DFT results

With Boltzmann equation in r2SCAN+U, we obtain for GdMoO4Cl (C2/m) a share of the lattice thermal conductivity that is tunnelling between modes at 300 K by the Boltzmann equation in r2SCAN+U of 16.00 % and a mean width of the phonons, as a share of their frequency, at 300 K by the Boltzmann equation in r2SCAN+U of 4.30 %.
With r2SCAN, we obtain for Ag5InSn (P21/m) a phonon-limited resistivity at 300 K of 10.9 μΩ cm.
Calculations on Dy2BC (C2/m) with r2SCAN yield a bulk modulus of 64 GPa.
Calculations on FeIrO<sub>4</sub> (iron iridium oxide) (I4<sub>1</sub>md) (temperature: 300) with Boltzmann equation in the hybrid HSE06 (remark: without scattering by spins) yield a mean lattice thermal conductivity at 300 K by the Boltzmann equation in HSE06 of 17.52 W/(m K), a lattice thermal conductivity in its worst direction at 300 K by the Boltzmann equation in HSE06 of 17.30 W/(m K) and a ratio of the best direction's lattice thermal conductivity to the worst's at 300 K by the Boltzmann equation in HSE06 of 1.04.
With r2SCAN, we obtain for a (001)-oriented surface of BaCu<sub>3</sub>Se<sub>3</sub> (barium copper selenide) (Immm) a work function of 2.15 eV.
With rev-vdW-DF2, we obtain for PbBi<sub>2</sub>Se<sub>4</sub> (lead bismuth selenide) (R-3m) a density of 7.67 g/cm³ and an energy above competing phases of 0 meV/atom.
Calculations on ordered Hg<sub>0.5</sub>Zn<sub>0.5</sub>Te<sub>0.5</sub>Se<sub>0.5</sub> (R3m) (element: Hg) with r2SCAN+rVV10, harmonic yield a lowest optical phonon at Γ (negative if imaginary) by r2SCAN of 27 cm⁻¹, a highest phonon at Γ without the LO shift by r2SCAN of 210 cm⁻¹, a lowest phonon among the waves that double the cell (negative if imaginary) by r2SCAN of 17 cm⁻¹, a most imaginary phonon (negative, or 0 if there is none) by r2SCAN of 0 cm⁻¹, a top of the phonon spectrum by r2SCAN of 228 cm⁻¹ and a mean phonon frequency by r2SCAN of 116 cm⁻¹.
Calculations on gamma-Fe2SiO4 (Fd-3m) with r2SCAN+U, with HSE06's ε∞ yield a highest vibration at Γ, with the longitudinal shift of 959 cm⁻¹ and a width of negative permittivity between 770 and 1250 cm⁻¹ of 106.4 cm⁻¹.
Calculations on MgZn2Te3 (Imm2) with strained cells' levels (r2SCAN, without spin-orbit coupling) yield an electrons' deformation potential of 5.7 eV.
With AMSET without the carriers' screening of phonons (r2SCAN's bands fitted to HSE06's, with spin-orbit coupling), we obtain for zinc thiogallate (P-42m) a mobility of electrons at 600 K by AMSET of 54 cm²/(V s), a peak power factor with electrons at 600 K by AMSET of 3.8 μW/(cm K²), a Seebeck coefficient with 10¹⁹ electrons per cm³ at 600 K by AMSET of -210 μV/K, a peak figure of merit with electrons at 600 K for an assumed lattice of 0.17, a mobility of electrons at 600 K by AMSET along the second-best axis of 57 cm²/(V s) and a rate at which polar phonons scatter electrons in the pure crystal at 600 K of 118.0 per ps.
With r2SCAN+rVV10, we obtain for V<sub>8</sub>O (vanadium oxide) (C2/m) (temperature: 300, grain: 20) a share of the heat-carrying phonons' scattering that is by four-phonon collisions at 300 K by the Boltzmann equation in r2SCAN of 6.0 % and a free path beyond which half of the heat is carried at 300 K by the Boltzmann equation in r2SCAN of 63.3 nm.
Calculations on a (110)-oriented surface of Ba<sub>2</sub>HfS<sub>4</sub> (barium hafnium sulfide) (I4/mmm) with r2SCAN+rVV10 yield a surface energy of 0.65 J/m2.
With HSE06, we obtain for LuAM (P2<sub>1</sub>/c) a calculated least direct gap of 5.79 eV.
With r2SCAN, we obtain for a (101)-oriented surface of Rb<sub>3</sub>PtO<sub>4</sub> (rubidium platinum oxide) (I4/mmm) a surface energy of 0.38 J/m2.
Calculations on TiMn2GaC2 (P63/mmc) with r2SCAN yield a density of 6.32 g/cm³, an energy above competing phases of -1 meV/atom, a cohesive energy of 5.31 eV/atom and a states at Fermi level of 0.37 per eV per atom.
With Boltzmann equation in r2SCAN+rVV10, we obtain for CaMgZnAs<sub>2</sub> (calcium magnesium zinc arsenide) (P3m1) (temperature: 300) a mean lattice thermal conductivity at 300 K by the Boltzmann equation in r2SCAN of 4.81 W/(m K), a lattice thermal conductivity in its worst direction at 300 K by the Boltzmann equation in r2SCAN of 3.74 W/(m K), a ratio of the best direction's lattice thermal conductivity to the worst's at 300 K by the Boltzmann equation in r2SCAN of 1.43, a mean width of the phonons, as a share of their frequency, at 300 K by the Boltzmann equation in r2SCAN of 1.17 % and a share of the lattice thermal conductivity that is tunnelling between modes at 300 K by the Boltzmann equation in r2SCAN of 2.10 %.
With Boltzmann equation in r2SCAN, we obtain for ZrSrTeO<sub>6</sub> (P312) a share of the lattice thermal conductivity that is tunnelling between modes at 300 K by the Boltzmann equation in r2SCAN of 2.96 %, a ratio of the best direction's lattice thermal conductivity to the worst's at 300 K by the Boltzmann equation in r2SCAN of 1.76, a lattice thermal conductivity in its worst direction at 300 K by the Boltzmann equation in r2SCAN of 3.43 W/(m K), a mean width of the phonons, as a share of their frequency, at 300 K by the Boltzmann equation in r2SCAN of 1.47 % and a mean lattice thermal conductivity in r2SCAN at 300 K of 5.18 W/(m K).
Calculations on FeTlO3 (Pnma, #62) with r2SCAN+U yield a shear modulus of 72 GPa and a Young's modulus of 192 GPa.
With r2SCAN, we obtain for Sc4SeS5 (Cm) (temperature: 300) a lattice thermal conductivity along c at 300 K by the Boltzmann equation in r2SCAN of 4.32 W/(m K).
Calculations on NdCd<sub>12</sub> intermetallic (I4/mmm) with r2SCAN (remark: 4f moments left out) yield a net moment of 0.00 μB/atom.
With r2SCAN, we obtain for Rb<sub>5</sub>Sb<sub>2</sub>As<sub>2</sub> (C2/m) an energy of formation of -0.56 eV/atom.
Calculations on Ca<sub>2</sub>Ti<sub>3</sub>O<sub>8</sub> (calcium titanium oxide) (C2/m) with r2SCANh, of the electrons alone, at long wavelengths yield a birefringence of 0.294 and a refractive index of 2.050.
Calculations on SrRuO4 (I41/a) with r2SCAN yield a bulk modulus of 73 GPa.
With r2SCAN, we obtain for a (100)-oriented surface of Sr<sub>3</sub>Ga<sub>4</sub>O<sub>9</sub> (strontium gallium oxide) (Cmm2) (remark: may be polar) a surface energy of 1.41 J/m2.
With r2SCAN, we obtain for Ba<sub>9</sub>Ge<sub>4</sub>O (I4/m) a volume of 36.3 Å³/atom.
Calculations on TiV<sub>2</sub>O<sub>7</sub> (titanium vanadium oxide) (Pa-3) with r2SCAN+U yield a shear modulus of 38 GPa and a Young's modulus of 96 GPa.
Calculations on Ni<sub>2</sub>ZrAl intermetallic (Fm-3m) with r2SCAN yield a shear modulus of 36 GPa and a Young's modulus of 100 GPa.
Calculations on CuSrTeF (P4/nmm) with HSE06 yield a volume of 21.0 Å³/atom.
With Eliashberg theory (on r2SCAN's linear response, with PBEsol's spin-orbit correction), we obtain for Hf2ZrSi2 (P4/mbm) a Sommerfeld coefficient γ in r2SCAN, with any correction for spin-orbit coupling of 11.82 mJ/(mol K²), a superconducting temperature by anisotropic Eliashberg theory in r2SCAN, with any correction for spin-orbit coupling of 0.6 K, an electron-phonon coupling λ of 0.40, a superconducting temperature by isotropic Eliashberg theory in r2SCAN, with any correction for spin-orbit coupling of 0.4 K, a London penetration depth without defects in r2SCAN, with any correction for spin-orbit coupling of 64 nm and a coherence length without defects in r2SCAN, with any correction for spin-orbit coupling of 925 nm.
Calculations on CsBaBi<sub>2</sub> intermetallic (Pmmm) with r2SCAN yield a density of 6.29 g/cm³, an energy above competing phases of 20 meV/atom, a cohesive energy of 2.61 eV/atom and a states at Fermi level of 0.36 per eV per atom.
With r2SCAN with the coupling to phonons, we obtain for Ca<sub>3</sub>Sn<sub>5</sub> intermetallic (Cmcm) a Sommerfeld coefficient γ in r2SCAN of 10.41 mJ/(mol K²).
With r2SCAN, we obtain for Li8As2Te (R-3m) an energy of formation of -0.91 eV/atom.